We ran r2SCAN on interstitial O in amorphous Ga2O3 (charge -1, with O bonded to Ga at 1.87 Å, Ga at 1.98 Å) (remark: a learned potential made the glass) and found that its Bader charge of that O is -0.87 e. We ran r2SCAN on O_i in a-In-Zn-O (In:Zn = 1:3) (Q = -1, O coordination: 3 × Zn at 1.92, 1.97, 2.13 Å) (remark: a learned potential made the glass; a lower form of another sort isn't counted) and found that its Bader charge of that O is -1.07 e. When a-In-Ga-Zn-O (In:Ga:Zn = 3:1:2) containing an O_i defect (charge -1, with O bonded to Ga at 1.84 Å, Zn at 1.95 Å, In at 2.15 Å) is calculated with r2SCAN (remark: a learned potential made the glass), the Bader charge of that O is -1.23 e. When interstitial O in amorphous InGaZnO4 (cooled at 3 K/ps) (charge -1, with O bonded to Ga at 1.93 Å, In at 2.24 Å) is calculated with r2SCAN (remark: a learned potential made the glass), the Bader charge of that O is -0.87 e. When interstitial O in amorphous In-Zn oxide (In:Zn = 1:1) (charge -1, with O bonded to Zn at 2.03 Å, In at 2.24 Å, Zn at 2.31 Å, In at 2.41 Å) is calculated with r2SCAN (remark: a learned potential made the glass), the Bader charge of that O is -0.93 e. When interstitial O in amorphous In-Zn oxide (In:Zn = 1:2) (charge -1, with O bonded to Zn at 1.94 Å, Zn at 1.95 Å, Zn at 1.99 Å, In at 2.27 Å) is calculated with r2SCAN (remark: a learned potential made the glass; a lower form of another sort isn't counted), the Bader charge of that O is -1.14 e. We ran r2SCAN on interstitial O in amorphous In-Ga oxide (In:Ga = 1:1) (charge -1, with O bonded to Ga at 2.15 Å, In at 2.19 Å, In at 2.44 Å) (remark: a learned potential made the glass) and found that its Bader charge of that O is -0.88 e. When a-In-Ga-Zn-O (In:Ga:Zn = 1:3:2) containing an O_i defect (defect charge -1, one O–Ga bond (1.92 Å) and two O–Zn bonds (2.07, 2.43 Å)) is calculated with r2SCAN (remark: a learned potential made the glass), the Bader charge of that O is -0.93 e. When interstitial O in amorphous In-Ga-Zn oxide (In:Ga:Zn = 4:2:3) (charge -1, with O bonded to Ga at 1.84 Å, Zn at 1.95 Å, In at 2.15 Å) is calculated with r2SCAN (remark: a learned potential made the glass), the Bader charge of that O is -1.10 e. When O_i in a-In-Ga-O (In:Ga = 2:1) (net defect charge -1, oxygen forming bonds of 1.98 and 2.07 Å to gallium and 2.44 Å to indium) is calculated with r2SCAN (remark: a learned potential made the glass), the Bader charge of that O is -0.99 e. We ran r2SCAN on interstitial O in amorphous Ga-Zn oxide (Ga:Zn = 5:1) (charge -1, with O bonded to Ga at 1.84 Å, Zn at 2.02 Å, Zn at 2.07 Å) (remark: a learned potential made the glass) and found that its Bader charge of that O is -1.10 e. When O_i in a-In-Ga-O (In:Ga = 1:5) (Q = -1, O coordination: 3 × Ga at 1.90, 2.04, 2.20 Å) is calculated with r2SCAN (remark: a learned potential made the glass), the Bader charge of that O is -1.08 e. When a-In-Ga-Zn-O (In:Ga:Zn = 4:1:1) containing an O_i defect (defect charge -1, one O–Zn bond (1.88 Å) and two O–In bonds (2.14, 2.32 Å)) is calculated with r2SCAN (remark: a learned potential made the glass), the Bader charge of that O is -1.03 e. We ran r2SCAN on a-In-Ga-Zn-O (In:Ga:Zn = 10:1:1) containing an O_i defect (Q = -1, O coordination: 3 × In at 2.15, 2.29, 2.60 Å) (remark: a learned potential made the glass) and found that its Bader charge of that O is -0.85 e. When O_i in a-In-Ga-O (In:Ga = 1:2) (net defect charge -1, oxygen forming bonds of 1.90 and 1.95 Å to gallium and 2.28 Å to indium) is calculated with r2SCAN (remark: a learned potential made the glass), the Bader charge of that O is -1.07 e. We ran r2SCAN on O_i in a-Ga-Zn-O (Ga:Zn = 1:1) (charge -1, with O bonded to Ga at 1.96 Å, Zn at 1.99 Å, Zn at 2.21 Å, Zn at 2.24 Å) (remark: a learned potential made the glass) and found that its Bader charge of that O is -1.09 e. We ran r2SCAN on a-In-Ga-Zn-O (In:Ga:Zn = 2:1:1) containing an O_i defect (charge -1, with O bonded to Ga at 1.91 Å, Zn at 1.98 Å, Zn at 2.06 Å, Ga at 2.18 Å) (remark: a learned potential made the glass) and found that its Bader charge of that O is -1.17 e.